First-principles data

With PBEsol, we obtain for fcc Cu symmetric tilt Σ5 (310)/[001] GB with Si solute (one solute atom per 0.81 nm²) (remark: the same calculation in r2SCAN missed its lab check) a segregation energy at the most stable site, relative to a substitutional site in bulk Cu (negative = favorable segregation) of -0.34 eV.
With r²SCAN, we obtain for Cl at the coincidence interface of Cu(111) with N-terminated TiN(111) (substituting on the most compressed Cu site, one solute atom per 0.66 nm², matched at 4:3 surface cells, rotated by 30°, TiN strained by -2.4% and -2.4%) (remark: not checked against measurements; an idealized interface, with no sites tried inside the TiN) a dopant or impurity segregation energy, bulk Cu substitutional site as zero (negative if trapped) of -0.32 eV.